Relaxed structures from a DFT study of Zn at the coincidence interface of Mo(110) with Ru(0001)

They can include metastable forms and reference structures, such as a clean host or a free molecule. Learned potentials proposed many of the starting structures, and made any amorphous part.

A periodic cell (Mo89Ru64Zn), relaxed in r2SCAN with the first 31 atoms held:
154
Lattice="-5.4571 -7.7175 0 11.8238 -2.5725 0 -0.0549 -0.0776 21.9907" pbc="T T T"
Ru -0.762 -8.306 18.39
Ru -5.352 -7.652 18.4
Ru 6.519 -7.525 18.443
Ru 1.784 -7.045 18.424
Ru 4.373 -6.079 18.427
Ru -0.421 -5.485 18.424
Ru 6.842 -4.699 18.4
Ru 9.372 -3.754 18.443
Ru 4.514 -3.25 18.439
Ru -0.374 -2.723 18.427
Ru 2.247 -1.646 18.439
Ru 4.053 -8.742 18.524
Ru -2.884 -6.584 18.488
Ru 9.046 -6.485 18.524
Ru 7.026 -2.016 18.488
Ru 2.083 -4.283 18.559
Mo -3.232 -7.916 20.695
Mo 2.267 -7.928 20.73
Mo 4.991 -7.882 20.741
Mo 7.729 -7.918 20.704
Mo -0.415 -7.815 20.73
Mo 1.317 -5.367 20.724
Mo 6.768 -5.431 20.709
Mo -1.415 -5.324 20.73
Mo 4.039 -5.251 20.724
Mo 9.545 -5.314 20.741
Mo 0.518 -2.761 20.724
Mo 5.887 -2.788 20.695
Mo 11.262 -2.821 20.709
Mo 3.181 -2.73 20.727
Mo 8.598 -2.744 20.704
Mo 1.408 -9.121 0.949
Mo -2.232 -6.547 0.945
Mo 4.132 -9.126 0.958
Mo 6.859 -9.128 0.951
Mo 5.95 -6.55 0.962
Mo 8.676 -6.552 0.958
Mo 0.504 -6.54 0.981
Mo 3.223 -6.541 0.965
Mo -0.405 -3.974 0.963
Mo 2.321 -3.968 0.969
Mo 5.05 -3.971 0.953
Mo 7.765 -3.981 0.951
Mo 10.497 -3.979 0.965
Mo 1.409 -1.395 0.951
Mo 4.143 -1.391 0.953
Mo -3.128 -7.836 3.183
Mo -0.396 -7.833 3.183
Mo 2.329 -7.836 3.184
Mo 5.055 -7.837 3.185
Mo 7.784 -7.839 3.172
Mo -1.311 -5.261 3.183
Mo 1.424 -5.262 3.188
Mo 4.149 -5.26 3.187
Mo 6.873 -5.266 3.178
Mo 9.604 -5.264 3.183
Mo 0.515 -2.689 3.181
Mo 3.243 -2.687 3.181
Mo 5.966 -2.69 3.185
Mo 8.689 -2.691 3.179
Mo 11.42 -2.695 3.175
Mo 1.441 -9.129 5.425
Mo 4.153 -9.121 5.404
Mo 6.889 -9.122 5.4
Mo -2.207 -6.551 5.407
Mo 0.526 -6.551 5.414
Mo 5.977 -6.552 5.415
Mo 8.702 -6.554 5.397
Mo 3.254 -6.548 5.418
Mo -0.379 -3.981 5.407
Mo 2.34 -3.972 5.428
Mo 5.073 -3.979 5.413
Mo 7.793 -3.975 5.41
Mo 10.525 -3.982 5.392
Mo 1.437 -1.409 5.404
Mo 4.165 -1.404 5.417
Mo -3.099 -7.839 7.637
Mo -0.377 -7.832 7.62
Mo 2.36 -7.837 7.647
Mo 5.078 -7.841 7.636
Mo 7.817 -7.838 7.624
Mo -1.287 -5.259 7.634
Mo 1.451 -5.264 7.639
Mo 6.902 -5.271 7.641
Mo 9.622 -5.289 7.588
Mo 3.277 -2.691 7.646
Mo 5.989 -2.692 7.648
Mo 11.459 -2.673 7.583
Mo 4.179 -5.268 7.65
Mo 0.516 -2.673 7.657
Mo 8.754 -2.719 7.666
Zn 10.526 -3.993 9.686
Mo 6.884 -9.184 9.843
Mo 0.509 -6.589 9.832
Mo 1.472 -9.171 9.869
Mo 4.169 -9.089 9.895
Mo 6.042 -6.663 9.854
Mo -2.259 -6.541 9.86
Mo 3.288 -6.488 9.888
Mo 8.781 -6.491 9.868
Mo -0.299 -3.979 9.876
Mo 2.348 -3.984 9.885
Mo 5.07 -4.012 9.882
Mo 7.79 -3.977 9.863
Mo 1.494 -1.439 9.872
Mo 4.246 -1.323 9.861
Ru 8.063 -7.751 12.016
Ru 5.648 -8.848 12.144
Ru 0.794 -8.303 12.146
Ru -3.916 -7.832 12.107
Ru -1.314 -6.815 12.145
Ru 1.125 -5.585 12.062
Ru 3.619 -4.57 12.14
Ru 6.146 -3.358 12.116
Ru 1.232 -2.895 12.112
Ru 8.574 -2.328 12.069
Ru 3.336 -7.347 12.183
Ru 5.795 -5.998 12.182
Ru 8.349 -4.999 12.158
Ru -1.262 -4.076 12.159
Ru 10.913 -3.852 12.165
Ru 3.707 -1.913 12.154
Ru 6.345 -10.273 14.218
Ru -0.756 -8.263 14.234
Ru 6.545 -7.537 14.241
Ru 1.767 -7.061 14.239
Ru -2.961 -6.583 14.237
Ru -0.474 -5.473 14.232
Ru 9.304 -3.714 14.236
Ru -0.3 -2.754 14.228
Ru 2.185 -1.617 14.246
Ru 4.052 -8.73 14.288
Ru 9.024 -6.469 14.283
Ru 4.263 -5.995 14.263
Ru 6.808 -4.801 14.255
Ru 2.026 -4.321 14.263
Ru 4.525 -3.263 14.251
Ru 7.021 -2.057 14.252
Ru 5.644 -8.842 16.333
Ru 0.857 -8.357 16.333
Ru -3.852 -7.877 16.295
Ru 8.129 -7.753 16.318
Ru -1.374 -6.78 16.329
Ru 5.901 -6.09 16.341
Ru 1.129 -5.602 16.297
Ru 8.411 -5.01 16.339
Ru 3.61 -4.554 16.339
Ru -1.188 -4.062 16.341
Ru 10.91 -3.84 16.336
Ru 6.105 -3.338 16.302
Ru 1.288 -2.914 16.329
Ru 8.602 -2.299 16.32
Ru 3.792 -1.837 16.308
Ru 3.356 -7.284 16.354

A periodic cell (Mo89Ru64Zn), relaxed in r2SCAN with the first 31 atoms held:
154
Lattice="-5.4571 -7.7175 0 11.8238 -2.5725 0 -0.0549 -0.0776 21.9907" pbc="T T T"
Ru -0.762 -8.306 18.39
Ru -5.352 -7.652 18.4
Ru 6.519 -7.525 18.443
Ru 1.784 -7.045 18.424
Ru 4.373 -6.079 18.427
Ru -0.421 -5.485 18.424
Ru 6.842 -4.699 18.4
Ru 9.372 -3.754 18.443
Ru 4.514 -3.25 18.439
Ru -0.374 -2.723 18.427
Ru 2.247 -1.646 18.439
Ru 4.053 -8.742 18.524
Ru -2.884 -6.584 18.488
Ru 9.046 -6.485 18.524
Ru 7.026 -2.016 18.488
Ru 2.083 -4.283 18.559
Mo -3.232 -7.916 20.695
Mo 2.267 -7.928 20.73
Mo 4.991 -7.882 20.741
Mo 7.729 -7.918 20.704
Mo -0.415 -7.815 20.73
Mo 1.317 -5.367 20.724
Mo 6.768 -5.431 20.709
Mo -1.415 -5.324 20.73
Mo 4.039 -5.251 20.724
Mo 9.545 -5.314 20.741
Mo 0.518 -2.761 20.724
Mo 5.887 -2.788 20.695
Mo 11.262 -2.821 20.709
Mo 3.181 -2.73 20.727
Mo 8.598 -2.744 20.704
Mo 1.386 -9.132 0.948
Mo -2.257 -6.556 0.947
Mo 4.109 -9.138 0.958
Mo 6.837 -9.14 0.953
Mo 3.204 -6.552 0.962
Mo 5.93 -6.564 0.964
Mo 8.655 -6.563 0.958
Mo 0.482 -6.549 0.979
Mo -0.429 -3.982 0.962
Mo 2.299 -3.977 0.969
Mo 5.028 -3.982 0.952
Mo 7.744 -3.994 0.953
Mo 10.475 -3.99 0.965
Mo 1.386 -1.405 0.952
Mo 4.121 -1.401 0.952
Mo -3.173 -7.857 3.183
Mo -0.441 -7.855 3.179
Mo 2.288 -7.86 3.183
Mo 5.014 -7.859 3.187
Mo 7.74 -7.861 3.181
Mo -1.356 -5.284 3.183
Mo 1.377 -5.283 3.181
Mo 4.108 -5.282 3.185
Mo 6.832 -5.289 3.176
Mo 9.561 -5.286 3.187
Mo 0.468 -2.709 3.185
Mo 3.198 -2.708 3.183
Mo 5.925 -2.714 3.182
Mo 8.649 -2.715 3.182
Mo 11.377 -2.716 3.176
Mo 1.37 -9.159 5.407
Mo 4.096 -9.159 5.408
Mo 6.83 -9.165 5.423
Mo -2.274 -6.582 5.405
Mo 0.462 -6.578 5.397
Mo 3.187 -6.581 5.415
Mo 5.914 -6.59 5.415
Mo 8.642 -6.584 5.409
Mo -0.447 -4.01 5.415
Mo 2.278 -4.01 5.406
Mo 5.016 -4.016 5.405
Mo 7.724 -4.009 5.423
Mo 10.459 -4.016 5.413
Mo 1.361 -1.431 5.407
Mo 4.099 -1.437 5.399
Mo -0.454 -7.866 7.59
Mo 2.271 -7.888 7.638
Mo 4.987 -7.883 7.628
Mo 7.73 -7.89 7.637
Mo -1.373 -5.313 7.637
Mo 1.357 -5.315 7.628
Mo 4.086 -5.312 7.644
Mo 6.819 -5.325 7.64
Mo 9.548 -5.32 7.626
Mo 3.165 -2.763 7.591
Mo 0.447 -2.74 7.645
Mo 8.631 -2.738 7.638
Mo 11.348 -2.74 7.642
Mo -3.165 -7.912 7.663
Mo 5.874 -2.725 7.664
Zn 4.105 -1.431 9.694
Mo 6.808 -9.206 9.849
Mo 0.394 -6.681 9.834
Mo 7.696 -4.046 9.85
Mo 4.087 -9.125 9.875
Mo 5.906 -6.708 9.859
Mo -2.364 -6.601 9.891
Mo 8.677 -6.582 9.871
Mo 3.145 -6.54 9.866
Mo 4.997 -4.069 9.875
Mo 10.352 -4.068 9.863
Mo -0.397 -4.042 9.865
Mo 2.277 -4.012 9.888
Mo 1.317 -1.468 9.873
Mo 6.845 -1.53 9.887
Ru 1.163 -5.58 12.022
Ru 0.837 -8.266 12.144
Ru -3.853 -7.843 12.107
Ru 8.09 -7.751 12.056
Ru -1.258 -6.78 12.144
Ru 3.661 -4.561 12.125
Ru 6.157 -3.345 12.105
Ru 1.29 -2.888 12.123
Ru 8.632 -2.346 12.06
Ru 5.664 -8.844 12.16
Ru 3.428 -7.318 12.17
Ru 5.883 -5.975 12.182
Ru 8.408 -4.999 12.16
Ru -1.232 -4.02 12.167
Ru 3.815 -1.825 12.15
Ru -0.786 -1.257 12.186
Ru -0.715 -8.238 14.23
Ru 6.57 -7.531 14.25
Ru 1.817 -7.057 14.23
Ru -2.934 -6.572 14.25
Ru -0.446 -5.456 14.23
Ru 4.539 -3.24 14.223
Ru 7.053 -2.058 14.25
Ru 2.243 -1.617 14.221
Ru 6.392 -10.246 14.259
Ru 4.073 -8.729 14.287
Ru 9.049 -6.461 14.286
Ru 4.309 -5.976 14.256
Ru 6.846 -4.781 14.257
Ru 2.051 -4.327 14.259
Ru 9.346 -3.706 14.25
Ru -0.256 -2.747 14.257
Ru 5.652 -8.832 16.343
Ru 0.878 -8.349 16.326
Ru -3.822 -7.884 16.297
Ru 8.145 -7.747 16.326
Ru -1.352 -6.772 16.326
Ru 5.92 -6.078 16.338
Ru 1.147 -5.604 16.291
Ru 8.427 -5.007 16.344
Ru 3.631 -4.544 16.33
Ru 6.112 -3.333 16.295
Ru 1.319 -2.91 16.329
Ru 8.617 -2.293 16.327
Ru 3.814 -1.832 16.308
Ru -0.892 -1.262 16.338
Ru 3.373 -7.277 16.352
Ru -1.173 -4.062 16.351

A periodic cell (Mo89Ru64Zn), relaxed in r2SCAN with the first 31 atoms held:
154
Lattice="-5.4571 -7.7175 0 11.8238 -2.5725 0 -0.0549 -0.0776 21.9907" pbc="T T T"
Ru -0.762 -8.306 18.39
Ru -5.352 -7.652 18.4
Ru 6.519 -7.525 18.443
Ru 1.784 -7.045 18.424
Ru 4.373 -6.079 18.427
Ru -0.421 -5.485 18.424
Ru 6.842 -4.699 18.4
Ru 9.372 -3.754 18.443
Ru 4.514 -3.25 18.439
Ru -0.374 -2.723 18.427
Ru 2.247 -1.646 18.439
Ru 4.053 -8.742 18.524
Ru -2.884 -6.584 18.488
Ru 9.046 -6.485 18.524
Ru 7.026 -2.016 18.488
Ru 2.083 -4.283 18.559
Mo -3.232 -7.916 20.695
Mo 2.267 -7.928 20.73
Mo 4.991 -7.882 20.741
Mo 7.729 -7.918 20.704
Mo -0.415 -7.815 20.73
Mo 1.317 -5.367 20.724
Mo 6.768 -5.431 20.709
Mo -1.415 -5.324 20.73
Mo 4.039 -5.251 20.724
Mo 9.545 -5.314 20.741
Mo 0.518 -2.761 20.724
Mo 5.887 -2.788 20.695
Mo 11.262 -2.821 20.709
Mo 3.181 -2.73 20.727
Mo 8.598 -2.744 20.704
Mo 1.395 -9.118 0.949
Mo -2.247 -6.543 0.949
Mo 4.119 -9.124 0.958
Mo 6.847 -9.126 0.954
Mo 0.49 -6.537 0.983
Mo 3.21 -6.536 0.966
Mo 5.939 -6.55 0.967
Mo 8.664 -6.549 0.958
Mo -0.417 -3.971 0.965
Mo 2.307 -3.964 0.971
Mo 5.039 -3.97 0.95
Mo 7.753 -3.978 0.953
Mo 10.486 -3.976 0.966
Mo 1.393 -1.39 0.951
Mo 4.129 -1.39 0.953
Mo -3.149 -7.831 3.187
Mo -0.421 -7.823 3.183
Mo 2.307 -7.831 3.182
Mo 5.029 -7.831 3.186
Mo 7.76 -7.834 3.181
Mo -1.338 -5.255 3.182
Mo 1.397 -5.255 3.192
Mo 4.123 -5.252 3.189
Mo 6.85 -5.262 3.18
Mo 9.581 -5.26 3.185
Mo 0.49 -2.683 3.19
Mo 3.219 -2.678 3.177
Mo 5.941 -2.682 3.187
Mo 8.668 -2.688 3.18
Mo 11.395 -2.688 3.179
Mo 1.398 -9.117 5.409
Mo 4.115 -9.11 5.419
Mo 6.852 -9.119 5.406
Mo -2.242 -6.542 5.411
Mo 0.487 -6.541 5.404
Mo 3.216 -6.54 5.417
Mo 5.941 -6.545 5.41
Mo 8.68 -6.55 5.419
Mo -0.422 -3.967 5.415
Mo 2.309 -3.966 5.422
Mo 5.033 -3.969 5.414
Mo 7.759 -3.972 5.406
Mo 10.489 -3.973 5.412
Mo 1.396 -1.397 5.414
Mo 4.122 -1.4 5.412
Mo -3.153 -7.828 7.643
Mo -0.42 -7.833 7.609
Mo 5.038 -7.835 7.622
Mo 7.758 -7.831 7.626
Mo 4.134 -5.252 7.649
Mo 6.85 -5.263 7.633
Mo 9.576 -5.257 7.62
Mo 1.408 -5.235 7.632
Mo 0.489 -2.675 7.649
Mo 5.945 -2.682 7.643
Mo 8.67 -2.688 7.628
Mo 11.395 -2.691 7.635
Mo 2.284 -7.8 7.669
Mo -1.299 -5.267 7.669
Mo 3.228 -2.665 7.652
Mo 6.842 -9.148 9.845
Zn 0.438 -6.61 9.843
Mo 7.736 -3.99 9.843
Mo 1.432 -9.207 9.868
Mo 4.126 -9.068 9.866
Mo 5.965 -6.638 9.86
Mo -2.342 -6.542 9.862
Mo 3.254 -6.477 9.851
Mo 8.716 -6.523 9.866
Mo 2.298 -3.982 9.88
Mo 5.014 -3.976 9.89
Mo 10.396 -3.989 9.861
Mo -0.375 -3.915 9.85
Mo 1.397 -1.418 9.89
Mo 4.216 -1.264 9.861
Ru 8.084 -7.764 12.029
Ru 8.624 -2.358 12.03
Ru 0.829 -8.326 12.126
Ru -3.888 -7.843 12.118
Ru -1.312 -6.81 12.125
Ru 1.162 -5.582 12.079
Ru 3.635 -4.598 12.129
Ru 6.173 -3.38 12.116
Ru 1.265 -2.922 12.127
Ru 5.667 -8.873 12.157
Ru 3.382 -7.338 12.167
Ru 5.854 -6.002 12.192
Ru 8.379 -5.007 12.156
Ru -1.232 -4.073 12.165
Ru 3.751 -1.918 12.153
Ru -0.799 -1.294 12.192
Ru -0.732 -8.263 14.217
Ru 6.562 -7.546 14.245
Ru 1.792 -7.075 14.222
Ru -2.933 -6.589 14.23
Ru -0.454 -5.486 14.222
Ru 2.038 -4.345 14.243
Ru 9.335 -3.72 14.245
Ru 4.539 -3.276 14.249
Ru 7.037 -2.062 14.23
Ru 2.21 -1.63 14.249
Ru 6.378 -10.264 14.264
Ru 4.068 -8.741 14.282
Ru 9.041 -6.468 14.281
Ru 4.297 -6.001 14.263
Ru 6.836 -4.801 14.263
Ru -0.275 -2.767 14.262
Ru 5.646 -8.838 16.342
Ru 0.867 -8.36 16.325
Ru -3.827 -7.882 16.301
Ru 8.141 -7.758 16.318
Ru 3.365 -7.288 16.343
Ru -1.358 -6.787 16.324
Ru 5.915 -6.092 16.343
Ru 1.141 -5.613 16.291
Ru 8.423 -5.015 16.343
Ru 3.619 -4.559 16.331
Ru -1.179 -4.074 16.343
Ru 10.921 -3.843 16.343
Ru 6.116 -3.337 16.299
Ru 1.31 -2.926 16.331
Ru 8.609 -2.302 16.319
Ru 3.81 -1.838 16.303

A periodic cell (Mo89Ru64Zn), relaxed in r2SCAN with the first 31 atoms held:
154
Lattice="-5.4571 -7.7175 0 11.8238 -2.5725 0 -0.0549 -0.0776 21.9907" pbc="T T T"
Ru -0.762 -8.306 18.39
Ru -5.352 -7.652 18.4
Ru 6.519 -7.525 18.443
Ru 1.784 -7.045 18.424
Ru 4.373 -6.079 18.427
Ru -0.421 -5.485 18.424
Ru 6.842 -4.699 18.4
Ru 9.372 -3.754 18.443
Ru 4.514 -3.25 18.439
Ru -0.374 -2.723 18.427
Ru 2.247 -1.646 18.439
Ru 4.053 -8.742 18.524
Ru -2.884 -6.584 18.488
Ru 9.046 -6.485 18.524
Ru 7.026 -2.016 18.488
Ru 2.083 -4.283 18.559
Mo -3.232 -7.916 20.695
Mo 2.267 -7.928 20.73
Mo 4.991 -7.882 20.741
Mo 7.729 -7.918 20.704
Mo -0.415 -7.815 20.73
Mo 1.317 -5.367 20.724
Mo 6.768 -5.431 20.709
Mo -1.415 -5.324 20.73
Mo 4.039 -5.251 20.724
Mo 9.545 -5.314 20.741
Mo 0.518 -2.761 20.724
Mo 5.887 -2.788 20.695
Mo 11.262 -2.821 20.709
Mo 3.181 -2.73 20.727
Mo 8.598 -2.744 20.704
Mo -2.249 -6.541 0.948
Mo 1.393 -9.117 0.951
Mo 4.116 -9.122 0.958
Mo 6.845 -9.125 0.952
Mo 0.49 -6.538 0.978
Mo 3.208 -6.534 0.966
Mo 5.938 -6.549 0.966
Mo 8.659 -6.545 0.955
Mo -0.42 -3.97 0.965
Mo 2.305 -3.962 0.971
Mo 5.034 -3.966 0.952
Mo 7.751 -3.977 0.954
Mo 10.482 -3.974 0.964
Mo 1.394 -1.391 0.955
Mo 4.127 -1.387 0.953
Mo -3.156 -7.83 3.187
Mo -0.429 -7.822 3.183
Mo 2.302 -7.829 3.186
Mo 5.025 -7.829 3.183
Mo 7.755 -7.833 3.183
Mo -1.341 -5.252 3.176
Mo 4.122 -5.251 3.184
Mo 6.842 -5.257 3.179
Mo 9.577 -5.258 3.185
Mo 1.392 -5.25 3.191
Mo 0.483 -2.676 3.188
Mo 3.214 -2.678 3.182
Mo 5.934 -2.68 3.186
Mo 8.663 -2.685 3.181
Mo 11.389 -2.685 3.174
Mo 1.388 -9.112 5.408
Mo 4.124 -9.118 5.417
Mo 6.843 -9.114 5.406
Mo -2.248 -6.538 5.407
Mo 0.479 -6.536 5.413
Mo 3.209 -6.535 5.413
Mo 5.931 -6.541 5.411
Mo 8.663 -6.54 5.407
Mo -0.43 -3.969 5.408
Mo 2.305 -3.964 5.418
Mo 5.019 -3.96 5.425
Mo 7.749 -3.966 5.407
Mo 10.48 -3.968 5.413
Mo 1.387 -1.392 5.402
Mo 4.12 -1.393 5.423
Mo -3.15 -7.813 7.633
Mo -0.424 -7.816 7.621
Mo 2.301 -7.818 7.636
Mo 5.018 -7.825 7.62
Mo 7.752 -7.828 7.625
Mo 6.843 -5.263 7.634
Mo 9.565 -5.255 7.619
Mo -1.341 -5.242 7.634
Mo 1.397 -5.24 7.633
Mo 4.122 -5.249 7.649
Mo 0.467 -2.687 7.631
Mo 5.937 -2.68 7.648
Mo 8.649 -2.675 7.63
Mo 11.411 -2.702 7.662
Mo 3.183 -2.646 7.68
Mo 6.836 -9.109 9.829
Mo 0.45 -6.554 9.83
Mo 7.722 -3.987 9.845
Mo 1.414 -9.153 9.869
Mo 4.137 -9.075 9.864
Mo 5.959 -6.643 9.859
Mo -2.313 -6.537 9.853
Mo 3.203 -6.478 9.876
Mo 8.698 -6.521 9.862
Mo 2.302 -3.992 9.892
Mo 4.991 -3.965 9.884
Mo 10.335 -3.987 9.861
Mo -0.36 -3.913 9.862
Zn 1.355 -1.428 9.854
Mo 4.205 -1.284 9.861
Ru 8.075 -7.767 12.027
Ru 8.627 -2.363 12.027
Ru 0.818 -8.299 12.148
Ru -3.855 -7.861 12.112
Ru -1.299 -6.824 12.147
Ru 1.163 -5.611 12.053
Ru 3.647 -4.586 12.138
Ru 6.18 -3.371 12.109
Ru 1.293 -2.901 12.125
Ru 5.671 -8.881 12.155
Ru 3.387 -7.355 12.166
Ru 5.861 -6 12.192
Ru 8.383 -5.015 12.159
Ru -1.245 -4.084 12.16
Ru 3.771 -1.933 12.157
Ru -0.82 -1.295 12.182
Ru -0.726 -8.267 14.239
Ru 6.56 -7.545 14.244
Ru 1.801 -7.073 14.232
Ru -2.945 -6.595 14.223
Ru -0.451 -5.486 14.223
Ru 9.344 -3.723 14.239
Ru -0.267 -2.775 14.245
Ru 7.044 -2.067 14.243
Ru 2.216 -1.628 14.241
Ru 4.071 -8.745 14.287
Ru -5.438 -7.695 14.251
Ru 9.044 -6.478 14.282
Ru 4.295 -6.001 14.26
Ru 6.839 -4.8 14.262
Ru 2.041 -4.327 14.254
Ru 4.551 -3.278 14.255
Ru 5.65 -8.843 16.338
Ru 0.875 -8.361 16.332
Ru -3.828 -7.885 16.299
Ru 8.141 -7.76 16.316
Ru -1.36 -6.784 16.323
Ru 5.914 -6.09 16.343
Ru 1.144 -5.609 16.293
Ru 8.426 -5.017 16.34
Ru 3.624 -4.561 16.335
Ru -1.176 -4.071 16.344
Ru 6.121 -3.34 16.305
Ru 1.307 -2.919 16.332
Ru 8.616 -2.305 16.32
Ru 3.808 -1.842 16.302
Ru -0.898 -1.277 16.331
Ru 3.368 -7.289 16.35

A periodic cell (Mo89Ru64Zn), relaxed in r2SCAN with the first 31 atoms held:
154
Lattice="-5.4571 -7.7175 0 11.8238 -2.5725 0 -0.0549 -0.0776 21.9907" pbc="T T T"
Ru -0.762 -8.306 18.39
Ru -5.352 -7.652 18.4
Ru 6.519 -7.525 18.443
Ru 1.784 -7.045 18.424
Ru 4.373 -6.079 18.427
Ru -0.421 -5.485 18.424
Ru 6.842 -4.699 18.4
Ru 9.372 -3.754 18.443
Ru 4.514 -3.25 18.439
Ru -0.374 -2.723 18.427
Ru 2.247 -1.646 18.439
Ru 4.053 -8.742 18.524
Ru -2.884 -6.584 18.488
Ru 9.046 -6.485 18.524
Ru 7.026 -2.016 18.488
Ru 2.083 -4.283 18.559
Mo -3.232 -7.916 20.695
Mo 2.267 -7.928 20.73
Mo 4.991 -7.882 20.741
Mo 7.729 -7.918 20.704
Mo -0.415 -7.815 20.73
Mo 1.317 -5.367 20.724
Mo 6.768 -5.431 20.709
Mo -1.415 -5.324 20.73
Mo 4.039 -5.251 20.724
Mo 9.545 -5.314 20.741
Mo 0.518 -2.761 20.724
Mo 5.887 -2.788 20.695
Mo 11.262 -2.821 20.709
Mo 3.181 -2.73 20.727
Mo 8.598 -2.744 20.704
Mo 1.395 -9.115 0.95
Mo 6.844 -9.121 0.95
Mo -2.248 -6.541 0.949
Mo 4.131 -1.388 0.949
Mo 4.118 -9.122 0.959
Mo 0.489 -6.535 0.98
Mo 3.209 -6.534 0.965
Mo 5.938 -6.547 0.966
Mo 8.663 -6.547 0.957
Mo -0.418 -3.968 0.965
Mo 2.306 -3.962 0.97
Mo 5.035 -3.966 0.952
Mo 7.752 -3.976 0.952
Mo 10.484 -3.974 0.963
Mo 1.396 -1.389 0.952
Mo -3.152 -7.827 3.178
Mo -0.425 -7.821 3.183
Mo 2.304 -7.827 3.183
Mo 5.026 -7.826 3.187
Mo 7.759 -7.831 3.18
Mo -1.336 -5.25 3.184
Mo 1.397 -5.253 3.188
Mo 6.846 -5.256 3.175
Mo 9.576 -5.254 3.182
Mo 4.122 -5.25 3.185
Mo 0.485 -2.678 3.187
Mo 3.214 -2.676 3.184
Mo 5.939 -2.68 3.186
Mo 8.665 -2.684 3.18
Mo 11.395 -2.686 3.178
Mo 1.392 -9.11 5.41
Mo 4.119 -9.109 5.406
Mo 6.85 -9.115 5.408
Mo -2.246 -6.541 5.404
Mo 0.489 -6.537 5.412
Mo 3.204 -6.528 5.429
Mo 5.937 -6.54 5.408
Mo 8.664 -6.536 5.402
Mo -0.423 -3.962 5.401
Mo 2.307 -3.963 5.422
Mo 5.03 -3.966 5.409
Mo 7.759 -3.969 5.415
Mo 10.482 -3.966 5.41
Mo 1.396 -1.388 5.405
Mo 4.123 -1.389 5.421
Mo -3.156 -7.826 7.644
Mo -0.424 -7.818 7.622
Mo 2.31 -7.821 7.641
Mo 5.03 -7.829 7.626
Mo 7.756 -7.832 7.62
Mo -1.342 -5.263 7.61
Mo 4.129 -5.252 7.646
Mo 6.839 -5.257 7.629
Mo 9.593 -5.274 7.63
Mo 3.221 -2.671 7.647
Mo 5.935 -2.673 7.648
Mo 8.659 -2.674 7.631
Mo 11.386 -2.683 7.632
Mo 0.488 -2.644 7.621
Mo 1.36 -5.217 7.672
Mo 6.856 -9.142 9.838
Mo 0.471 -6.593 9.845
Mo 8.679 -6.512 9.831
Mo 7.743 -3.987 9.835
Zn -0.348 -3.946 9.786
Mo 1.414 -9.162 9.874
Mo 4.134 -9.076 9.867
Mo 5.972 -6.641 9.862
Mo -2.286 -6.499 9.869
Mo 3.211 -6.474 9.868
Mo 2.352 -3.975 9.893
Mo 5.015 -3.972 9.886
Mo 10.366 -3.977 9.866
Mo 1.375 -1.446 9.881
Mo 4.175 -1.288 9.856
Ru 8.085 -7.753 12.025
Ru 8.632 -2.362 12.039
Ru 5.668 -8.872 12.148
Ru -3.886 -7.836 12.113
Ru -1.294 -6.827 12.145
Ru 1.17 -5.625 12.055
Ru 8.398 -5.014 12.149
Ru 3.642 -4.59 12.143
Ru -1.239 -4.064 12.148
Ru 6.174 -3.367 12.109
Ru 1.258 -2.912 12.114
Ru 0.809 -8.315 12.159
Ru 3.376 -7.357 12.162
Ru 5.85 -6.003 12.195
Ru 3.755 -1.93 12.154
Ru -0.809 -1.29 12.204
Ru -0.738 -8.273 14.236
Ru 6.563 -7.544 14.244
Ru 1.795 -7.073 14.234
Ru -2.938 -6.593 14.236
Ru -0.45 -5.479 14.213
Ru 7.048 -2.07 14.247
Ru 2.209 -1.638 14.239
Ru 6.378 -10.263 14.258
Ru 4.07 -8.745 14.283
Ru 4.291 -6.006 14.262
Ru 6.84 -4.803 14.253
Ru 2.048 -4.338 14.266
Ru -2.761 -3.908 14.256
Ru 9.336 -3.718 14.252
Ru 4.548 -3.277 14.256
Ru -0.272 -2.777 14.252
Ru 5.649 -8.839 16.342
Ru 0.869 -8.363 16.33
Ru -3.828 -7.886 16.3
Ru 8.144 -7.752 16.311
Ru -1.359 -6.781 16.321
Ru 5.916 -6.092 16.34
Ru 1.138 -5.613 16.293
Ru 8.423 -5.022 16.335
Ru 3.624 -4.562 16.338
Ru -1.178 -4.076 16.348
Ru 6.12 -3.343 16.302
Ru 1.306 -2.922 16.333
Ru 8.614 -2.302 16.325
Ru 3.804 -1.845 16.309
Ru -0.899 -1.275 16.336
Ru 3.368 -7.291 16.35
